Simulation summary

Mg-Ru-Pt-Al compound MgRuPtAl (F-43m, #216) / DFT-r2SCAN / e-ph coupling constant 0.117 / electronic mean free path at T = 300 K 35.10 nm
Na2SrAsF (P4/mmm, #123) / DFT-PBEsol / V/N 21 A^3/atom
CoIn (Pm-3m), on the lattice of RhIn / MACE-MPA-0 (machine-learned potential) (remark: without LO-TO splitting) / highest optical phonon frequency at Γ 141 cm⁻¹
Ba6ZrSe5O3 (Fmm2, #42) / DFT-r2SCAN / direction-averaged hole mass m_h (harmonic mean) 1.433 m₀
Fe-Al compound Fe2Al3 (P-3m1, #164), in the unit cell of Fe2Ga3 / DFT-PBEsol / lowest Γ-point phonon frequency excluding acoustic modes (imaginary reported as negative) 124.0 cm⁻¹
α-zinc pyrovanadate, uniaxial strain ∥ [001]: -1.5%, transverse dimensions constant / r2SCAN+rVV10 / strain energy E_s 1.408 meV/atom / uniaxial stress (+ tensile, − compressive) -2.306 GPa
Cu2HgSiS4 (Pc, #7) / r2SCAN+rVV10 / ΔH_f -0.5 eV per atom
Zr2As (I4/mmm) / PET-OMat-S (machine-learned potential) / lowest Γ-point phonon frequency excluding acoustic modes (imaginary reported as negative) 95.73 cm⁻¹
Nb2Mn3Ge (niobium manganese germanide) (R-3m, #166) / DFT-PBEsol (remark: without LO-TO splitting) / highest optical phonon frequency at Γ 398 cm⁻¹
NbTiPtSe6 (niobium titanium platinum selenide) (P3m1, #156) / DFT (LDA) / N(E) within ~0.2 eV of E_F 0.398 states/eV per atom
PdIrGe (palladium iridium germanide) (P4/nmm, #129) / DFT-HSE06 (remark: doubtful: it includes the strain energy of another functional's geometry) / ΔH_f -0.4 eV per atom
Y2TiRh3 (P4/mmm) / DFT-PBEsol / bulk modulus B 139 GPa